Calculated properties

At the rev-vdW-DF2 level, the reaction Mo(N(CH3)2)2N* → Mo(N(CH3)2)N* + N(CH3)2* on Mo/N-terminated β-Mo2N(001) shows a Mo-N bond length in the transition state (breaking bond) of 2.69 Å, a magnitude of the TS imaginary frequency with the slab atoms held fixed of 171 1/cm, a net adsorbate charge at the transition state from Bader analysis of -1.09 e and a zero-point energy correction to the forward activation energy of -0.09 eV.

At the HSE06//r²SCAN+rVV10 level, the reaction 1/2 Cl2(g) → Cl(surface) on Cl adsorbed on clean Si(100)-p(2×2) with tilted dimers, 1.7 atoms/nm² (1.18 nm² supercell) (remark: r2SCAN+rVV10 missed its lab check on metals) shows a mean reaction energy between zero coverage and this coverage of -2.67 eV.

According to PBE0-D3(BJ)//ωB97X-D3(BJ), the gas-phase dissociation RhCp(CO)(PH3) → RhCp(CO) + PH3 (remark: not checked against measurements; a ground state's spin is unsure) has a BDE at 0 K of 2.08 eV.

At the PBE0-D3(BJ)/SMD//B3LYP-D4 level, the aqueous cleavage of the Si-O bond of SiH(OSiH3)2-OSiH3 (a cluster model of hydrogen silsesquioxane) by water (helped by H3PO4) (3 additional explicit water molecules, 1 M etchant, associative mechanism) (remark: this method missed its lab check) shows a ΔG of the reactant complex vs. separated reactants (25 °C) of 25.9 kJ mol⁻¹, a Gibbs free energy of the first transition state (Si-O bond formation) relative to the separated reactants at 25 °C of 73.0 kJ mol⁻¹, a relative Gibbs energy of the intermediate adduct (25 °C, separated reactants taken as zero) of 69.5 kJ mol⁻¹, a ΔG‡ of TS2 (Si–O scission with 2 H transfers, 25 °C) measured from the separated reactants of 74.4 kJ mol⁻¹ and a G(product complex) − G(separated reactants) at 25 °C of 26.8 kJ mol⁻¹.

At the r²SCAN on r²SCAN+rVV10 geometries level, an Al atom (in C2H6Al; bonded to 2 C, and to 2 O of the surface) of reacted AlMe3 (split into C2H6Al (on O) and CH3 (on Al)) on non-crystalline Al2O3 carrying 7.2 OH per nm² of surface (adsorbed at an areal density of 0.90/nm²) (remark: one small patch, and a learned potential made the glass; the surface is metastable, as it has a lower form; other products may be lower) shows a Q_Bader of Al (ground state) of 2.35 e, a Bader atomic charge q(Al) in the core-hole final state, hole charge counted of 2.51 e and a core-hole-induced increase in the adsorbate's Bader electron count (overestimates CT) of 0.27.

According to r²SCAN, the SSSF (4,2) on (0001) in silicon carbide [#186] (polytype 6H, Zhdanov indices towards the silicon face, 2% equibiaxial in-plane tension (strain), supercell with a fault every 45 Å) (remark: not checked against measurements; a shift away from the gap comes only from the repetition) has a calculated narrowing of the energy gap E_g of 0.215 eV, a VBM shift relative to the perfect crystal of -0.008 eV and a ΔE_c relative to the perfect crystal (positive = higher in energy) of -0.222 eV.

According to RPBE, C at the asymmetric 104° grain boundary (2 -3 5)/(-1 0 -1) in MnP-type NiSi (lowest arrangement found, 3.16 solute atoms per nm²) (remark: not checked against measurements; the solute changed the boundary's structure; a lower structure may exist; may depend on the cell's size) has a total segregation energy divided by the number of solute atoms (from the most stable site in bulk NiSi, negative if bound) of -1.99 eV.

According to r²SCAN+rVV10+SOC, an W atom at an interstitial site inside a suspended 2H-WSe2 monolayer (remark: the same atoms are lower as another defect; such values missed their lab check) has a charge-state transition level (0/+) referenced to the VBM of 0.13 eV, a charge-state transition level (0/+) under the CBM of 1.28 eV, a defect level ε(+1/0) with respect to the vacuum level of -4.96 eV, a charge-state transition level (-/0) referenced to the VBM of 1.41 eV, a charge-state transition level (-/0) under the CBM of 0.00 eV and a defect level ε(0/-1) with respect to the vacuum level of -3.67 eV.

At the PBEsol (partly with r²SCAN force constants) + T-matrix and Boltzmann transport level, C_{O} in alpha-gallium oxide (charge state +4, off-site C (interstitial–vacancy-like), free-carrier scattering neglected, defect concentration 1×10²⁰ cm⁻³) (remark: the same calculation in r2SCAN missed its lab check on dopants that give free carriers) shows a mean phonon-defect scattering rate at 1.5 THz (mass perturbation only) of 0.00078 ns⁻¹, a mean phonon-defect scattering rate at 2 THz (mass perturbation only) of 0.0023 ns⁻¹, a mean phonon-defect scattering rate at 3 THz (mass perturbation only) of 0.010 ns⁻¹, a mean phonon-defect scattering rate at 4 THz (mass perturbation only) of 0.020 ns⁻¹, a mean phonon-defect scattering rate at 6 THz (mass perturbation only) of 0.016 ns⁻¹ and a mean phonon-defect scattering rate at 8 THz (mass perturbation only) of 0.70 ns⁻¹.

At the ωB97M-V/SMD//B3LYP-D4 level, the aqueous Ge(SiH3)(OH)2-SiH3 + HF2⁻ reaction (Ge–Si cleavage, SiGe cluster model) (3 additional explicit water molecules, 1 M etchant, associative mechanism) (remark: this method missed its lab check) shows a ΔG of the reactant complex vs. separated reactants (25 °C) of 17.2 kJ mol⁻¹, a Gibbs free energy of the first transition state (Ge-F bond formation) relative to the separated reactants at 25 °C of 48.6 kJ mol⁻¹, a ΔG of the first intermediate (adduct) vs. separated reactants at 25 °C of 25.3 kJ mol⁻¹, a Gibbs energy of the Ge–Si cleavage transition state (TS2) at 25 °C measured from the reactants at infinite separation of 131.7 kJ mol⁻¹, a Gibbs free energy of the second intermediate (bond cleaved, new group on the central atom) relative to the separated reactants at 25 °C of 123.4 kJ mol⁻¹ and a Gibbs free energy of TS3 (H transfer) relative to the separated reactants at 25 °C of 128.1 kJ mol⁻¹.

At the optB88-vdW//r²SCAN+rVV10 level, an inhibitor layer of acetylacetone (enol) (bound by Hacac → C5H7O2* + H*) on a-WO3 surface (4.1 OH nm⁻²) representing the native oxide of tungsten (surface cell area 1.46 nm²) (remark: r2SCAN+rVV10 missed its lab check on layers' densities and losses; one more molecule would fit; one patch of a glass that a learned potential made; this layer may not form) shows a saturation coverage, until sites run out or further molecules gain over 0.5 eV less than the first of 0.7 molecules per nm².

At the GGA-PBEsol level, Dy-doped wurtzite AlN with Dy on 8.33% of cation sites (fully relaxed, one Al44Dy4N48 SQS, lowest unconstrained polarization switching pathway found for 48 f.u.) (remark: not checked against measurements) shows a ferroelectric switching barrier of 71.8 meV per formula unit.